Calculated properties

## the reaction cyclo[CH(SiI)CHCHCHCH]* → (Cp)* + SiI* on Si-terminated TaSi2(10-12)
rev-vdW-DF2 results
remark: this method missed its lab check; only an estimate, as no saddle converged
activation energy (E_a) relative to the adsorbed reactant state: 0.63 eV

## amorphous multicomponent oxide with In, Ga and Zn cations in a mole ratio of 4:1:1, In atom (bonded to 6 O; 3.70 Å from the defect) at interstitial H (charge -1; as H on metal; nearest metals In at 1.8 Å, Zn at 2.1 Å, In at 2.6 Å, Zn at 2.8 Å and In at 3.0 Å)
r2SCAN results
remark: not checked against measurements; a learned potential made the glass; usually not the lowest form at this charge; without the cell's charged background, about 0.2 eV higher per unit of positive charge; with the core hole its sign may differ
In 1s binding energy shift without final-state effects, relative to the In average in the defect-free film: -0.09 eV
initial-state contribution to the In 1s binding energy shift, referenced to the same atom with no defect present: -0.01 eV

## bare W(110), O atom (bonded to 3 W of the surface) of the adsorbed product of the step MoO2Cl2 → MoOCl2* + O*, coverage 0.88 per nm²
PBEsol ΔSCF on r2SCAN+rVV10 geometries results
remark: its lab check passed, but had no case like this; the product may have lower forms
binding energy of the O 1s photoemission line (zero at the Fermi level, calibrated using one measured line): 530.75 eV

## reaction of the F⁻ anion with GeH3–SiH3 (model compound for SiGe) that cleaves the Ge–Si linkage in water, 3 additional explicit waters, etchant concentration 1 mol/L, direct mechanism with no adduct formation, alternative to the lowest-energy path located
r2SCAN-D4/SMD//B3LYP-D4 results
remark: this method missed its lab check; ωB97M-V's barriers for Ge and SiGe are far above those from measured etch rates
activation free energy at 25 °C (largest rise from the reactants or any earlier minimum): 168.5 kJ mol⁻¹

## 4H-silicon carbide in P6_3mc, #186, oxygen interstitial, charge-state-specific ground-state geometry
r2SCAN results
remark: not checked against measurements
P_min (q = -2, E_F at VBM), lowest principal value of the elastic dipole tensor P_ij (P > 0 for expansion): 10.8 eV
intermediate principal double-force moment of the defect (elastic dipole, positive = expansive), charge -2, Fermi level at the top of the valence band: 10.8 eV
maximum eigenvalue of the elastic dipole tensor P_ij for q = -2 and E_F = E_VBM (positive = expansive): 21.8 eV

## silicon-I, complex of substitutional carbon and the oxygen interstitial, charge-state-specific ground-state geometry
HSE06 results
formation energy relative to the unstrained crystal at -1.5% hydrostatic volume strain, defect charge 0: -132 meV
formation energy relative to the unstrained crystal at +1.5% hydrostatic volume strain, defect charge 0: 126 meV
E_f(ε) − E_f(0) for charge state q = 0, biaxial strain ε = -2% in the (001) plane, most favorable orientation: -244 meV
E_f(ε) − E_f(0) for charge state q = 0, biaxial strain ε = +2% in the (001) plane, most favorable orientation: 182 meV
ΔE_form (-1% strain, uniaxial stress ∥ [110], q = 0, most stable orientation): -105 meV
ΔE_form (+1% strain, uniaxial stress ∥ [110], q = 0, most stable orientation): -4 meV

## clean TiN(100), reaction [C4H9S]* + Ru(EtCp)(dmpd) → dmpd* + [C4H9S]Ru(EtCp) (Ru(EtCp)(dmpd) = (2,4-dimethylpentadienyl)(ethylcyclopentadienyl)ruthenium) at a full inhibitor layer of butanethiol (bound by BuSH → C4H9S* + ½ H2; 5.6 per nm²), less one molecule per cell,, cell footprint 1.78 nm², gas pressure set to 10 Pa
transition-state theory on r2SCAN+rVV10 results
remark: not checked against measurements; from a constrained structure, not a true saddle; its electronic state is in doubt; the final products' energy is unknown; the reference layer relaxed to a lower form; with estimated vibrations
log10 of net reaction events per site per second at 150 °C, disregarding competing reactions: -63.6
log10 of net reaction events per site per second at 250 °C, disregarding competing reactions: -51.8
log10 of net reaction events per site per second at 350 °C, disregarding competing reactions: -43.7

## gaseous Se(SMe)2⁻, doublet, anion of: bis(methanethiolato)selenium
ωB97X-D3(BJ) results
min. Se-S distance (centre to ligand): 2.382 Å
max. central atom-ligand distance d(Se-S): 2.398 Å
bond angle ∠(S–Se–S): 144 degrees

## cobalt disilicide, B-steps, running along a close-packed direction with triangular microfacets, on the (111) surface, fluorite structure, unreconstructed, full Si-Co-Si trilayer termination, single-layer step on vicinal (331), terrace width 7.6 Å, second most stable edge in PBEsol at midpoint chemical potentials, lowest-coordinated edge atom 4-fold Si, 1 excess Si per period relative to bulk and terraces
PBEsol results
reduction in step energy per period due to relaxation: 0 meV
number of extra broken bonds per step period relative to the terraces (2.76 Å cutoff): 3.33
translational period parallel to the ledge: 3.76 Å
step height h: 3.07 Å

## intermediate formed during Si–O scission of Si(OH)3-OSiH3 (SiO2 model cluster) by OH⁻ in water, no further explicit waters, etchant at 1 mol/L, associative path; at this point: adduct
B3LYP-D4/C-PCM results
Si(central)–O(leaving) bond length: 1.790 Å

## amorphous Si3N4 with 4.3×10¹⁴ cm⁻² NH2 and 4.3×10¹⁴ cm⁻² NH, reaction C2F3O2* + H2O → CF3COOH + OH* at a full inhibitor layer of CF3COOH (bound by CF3COOH + NH2* → C2O2F3* + NH3; 3.4 per nm²), cell footprint 1.16 nm²
HSE06-D3(BJ)//r2SCAN+rVV10 results
remark: r2SCAN+rVV10 missed its lab check on layers' densities and losses; its edge-sharing tetrahedra may be unusually reactive; one patch of a glass that a learned potential made; the slab has a lower form
ΔE_rxn (separated reactants → adsorbed products): -0.79 eV
reaction energy including product desorption, relative to the separated reactants: -0.04 eV
gaseous product desorption energy: 0.75 eV

## amorphous SiO2 film surface with an areal OH density of 4.1/nm², Mo(CO)6 adsorbed on a full inhibitor layer of acetic acid (bound by AcOH + OH* → C2H3O2* + H2O; 3.4 per nm²), cell footprint 1.45 nm²
r2SCAN+rVV10 results
remark: one patch of a glass that a learned potential made; the slab has a lower form
shortest oxygen–carbon distance, from the molecule to an inhibitor: 2.81 Å
vertical position of the precursor's Mo atom relative to the topmost non-hydrogen atom of the unperturbed layer, positive above: 0.3 Å
total Bader charge of the adsorbed molecule: -0.01 e

## gaseous Ni(triaz)2, triaz: 1,3-diisopropyltriazenido
ωB97M-V//PBE0-D3(BJ) results
remark: a ground state's spin is unsure
singlet–triplet gap, E(triplet) − E(singlet): 15.0 kJ mol⁻¹

## extra Ru atom in fluorosilicate glass (SiOF) with 7% F, E_F = E_g/2 above the VBM
HSE06 on r2SCAN geometries results
remark: not checked against measurements; the glass is a bond-switching model
energetically favored charge state: 1 e

## P42/nmc Hf0.5Zr0.5O2 containing 6.25% uncompensated V_O per O site, zero pressure, one Hf16Zr16O60 SQS
LDA results
remark: the same calculation in r2SCAN+rVV10 missed its lab check
one third of the trace of the static dielectric tensor at fixed strain: 49.5
lowest principal static dielectric constant at constant strain: 20.4
middle principal static relative permittivity at fixed strain: 60.8
maximum principal static dielectric constant, strain-clamped: 67.4

## amorphous In-Ga-Zn oxide (In:Ga:Zn = 2:1:3), O atom (bonded to 2 In, 1 Ga and 1 Zn at 1.96 to 2.41 Å), defect-free, quenched sample 1
LAK on r2SCAN geometries results
remark: such values missed their lab check; a learned potential made the glass; the sign means little, as η is near 1
¹⁷O quadrupole coupling constant (C_Q): 1.56 MHz